{"formula": "silylated SiO2 (α-cristobalite, (101) face) with 2.4 –OSi(CH₃)₃ and 2.4 residual OH per nm²", "case": "Hf atom (in Cl3Hf; bonded to 3 Cl, and to O of the surface) of the adsorbed product of the step O-H* + HfCl4 → O-HfCl3* + HCl, θ = 0.61 nm⁻²", "xc": "HSE06 ΔSCF on r2SCAN+rVV10 geometries", "remark": "not checked against measurements; one of several forms of this termination; the product may have lower forms; less sure for a transition metal in a compound", "shift in Hf 4f7/2 core ionisation energy relative to hafnium attached to 4 Cl in HfCl4 gas [eV]": -1.50}
{"formula": "fluorinated monoclinic HfO2(-111) surface (18.3 F/nm²)", "case": "surface Hf atom (bonded to 5 F and 2 O, and to N of the adsorbate; 1.0 Å below the adsorbate-free surface's top heavy atom) beside intact adsorbed Hf(NMe2)4, θ = 0.76 nm⁻²", "xc": "PBEsol ΔSCF on r2SCAN+rVV10 geometries", "remark": "its lab check passed, but had no case like this; the surface is metastable, as it has a lower form; a bond of the surface opens; less sure, as electrons probably drifted into a level that the hole pulls down; less sure for a transition metal in a compound", "Hf 4f7/2 binding energy shift relative to the substrate peak [eV]": 1.36}